First-principles data

We ran B3LYP-D4/C-PCM with 12 explicit outer waters on [Co(C2H6NO)(H2O)4]²⁺(aq) (octahedral, singlet, ligand bound by 1 alcohol O and 1 amine N; ligand, in any protonation state: ethanolamine) and found that its mean bond length from Co to the ligand's alcohol O is 1.881 Å, its avg. d(Co–N_amine) is 1.927 Å, its d_avg(Co–OH₂) is 1.944 Å, its total number of HBs donated to the outer solvating waters is 8 and its total number of HBs accepted from the outer solvating waters is 3.